First-principles data

When substitutional vanadium on the Ti site in Ti<sub>4</sub>O<sub>5</sub> (space group I4/m) (sublattice concentration 1/16) is calculated with PBEsol, the density of states within about 0.4 eV of the Fermi energy is 0.457 states/eV per atom, the degree of spin polarisation around E<sub>F</sub> is 3.44 % and the largest atomic spin magnetic moment is 1.140 Bohr magnetons. When URe<sub>3</sub>O<sub>12</sub> (space group Im-3m) is calculated with PBEsol, the density of states within about 0.4 eV of the Fermi energy is 0.349 states/eV per atom, the G<sub>VRH</sub> is 93.89 GPa, the modulus of elasticity (Hill average) is 246.0 GPa, the maximum zone-centre phonon frequency ω<sub>max</sub> of the modelled cell is 970.2 cm⁻¹, the VRH Poisson's ratio is 0.310 and the aggregate compressional wave velocity V<sub>P</sub> is 6.898 km s⁻¹. When S substituting for Se in TiSe (space group P-6m2) (1 in 18) is calculated with optB88-vdW, the density of states within about 0.4 eV of the Fermi energy is 0.424 states/eV per atom. We ran r2SCAN+SOC on substitutional Ru on the Pd site in B20 PdAl (sublattice concentration 1/16) and found that its density of states within about 0.4 eV of the Fermi energy is 0.332 states/eV per atom.